DFT results

dissociation of adsorbed CH3CH(CH3)OH to adsorbed CH3CH(CH3)O and H on Rh(111) with 1.9 preadsorbed acetylacetonate ligands per nm², 1.57 nm² cell, acac: acetylacetonate | harmonic transition-state theory on r2SCAN+rVV10//rev-vdW-DF2 (remark: the same calculation in rev-vdW-DF2 missed its lab check on clean surfaces' barriers; the barrier may be too high, as the path starts above the reactants' lowest state; any barrier to entering the layer is left out; the slab's lower magnetic state isn't used; may be too fast, as any rise to the separated fragments isn't counted) | log10 γ (reaction probability per gas-phase collision with the surface, no blocking by the layer, 300 °C) -1.7
indium gallium zinc oxide (R3m), zinc-site vanadium, ordered model, charge +1, 2 unpaired electrons, no free-carrier scattering, averaged over directions | HSE06 (partly with r2SCAN force constants) + T-matrix and Boltzmann transport (remark: the same calculation in r2SCAN missed its lab check on dopants that give free carriers; the defect's scattering is probably a little low; leaves out scattering by the defect's spin or reorientation; the real, disordered material conducts heat much less well) | defect density threshold for 10% suppression of κ_ph at room temperature 2.4e+20 per cm³
fluorinated m-HfO2(-111) at a coverage of 18.3 F atoms nm⁻², surface F atom (bonded to Hf, and to Mo of the adsorbate; level with the adsorbate-free surface's top heavy atom) beside intact adsorbed MoOCl4, coverage 0.76 per nm² | PBEsol ΔSCF on r2SCAN+rVV10 geometries (remark: its lab check passed, but had no case like this; the surface is metastable, as it has a lower form) | F 1s binding energy (referenced to the vacuum level of the adsorbate-free surface, calibrated to one measured line) 691.21 eV
(101) face of alpha-cristobalite SiO2 carrying 4.9 hydroxyls per square nanometre as single silanols, Br atom (in BBr2; bonded to B; one of 2 alike) of the adsorbed product of the step O-H* + BBr3 → O-BBr2* + HBr, coverage 0.61 per nm² | r2SCAN+rVV10 (remark: the product may have lower forms) | bonded Br–B distance 1.91 Å | height above the topmost non-hydrogen atom of the adsorbate-free surface 1.5 Å